{"formula": "Mo_5 on O-terminated TiN(111), O filling every site of the next N layer", "case": "lowest-lying isomer found, unreacted with the support", "xc": "DFT-PBEsol", "remark": "the same calculation in r2SCAN+rVV10 missed its lab check; an idealized termination", "Eb = [n E_adatom/slab − E_cluster/slab − (n − 1) E_slab]/n [eV]": 0.57, "detachment energy of one atom to an isolated adatom [eV]": 0.95, "E_f/atom, referenced to the bulk metal [eV]": 2.56, "cluster binding energy per atom with respect to atoms in vacuum (> 0 if bound) [eV]": 4.56, "reaction energy for dissociation into adsorbed fragments of 3 and 2 atoms [eV]": 2.78}
{"formula": "Ni_5 on fully CH₃-terminated Si(111) (one CH₃ on each top Si atom)", "case": "lowest-lying isomer found, unreacted with the support", "xc": "DFT-PBEsol", "remark": "the same calculation in r2SCAN+rVV10 missed its lab check; an atom lies within the surface; may include a change of the surface itself; a larger cell may hold a lower, longer shape; the flat form isn't level", "Eb = [n E_adatom/slab − E_cluster/slab − (n − 1) E_slab]/n [eV]": 0.02, "detachment energy of one atom to an isolated adatom [eV]": 0.53}
{"formula": "Cu_5 on the α-cristobalite SiO₂(101) surface, surface Cl concentration 4.9 nm⁻²", "case": "lowest-lying isomer found, unreacted with the support", "xc": "DFT-PBEsol", "remark": "the same calculation in r2SCAN+rVV10 missed its lab check", "Eb = [n E_adatom/slab − E_cluster/slab − (n − 1) E_slab]/n [eV]": 1.99, "E_f/atom, referenced to the bulk metal [eV]": 1.92, "cluster binding energy per atom with respect to atoms in vacuum (> 0 if bound) [eV]": 2.16}